Simulation summary

## Co2FeGe [Cmcm, orthorhombic]
r²SCAN results
bulk modulus: 199 GPa

## NiPd11Tl4H3 [P4mm, tetragonal]
r²SCAN results
bulk modulus: 150 GPa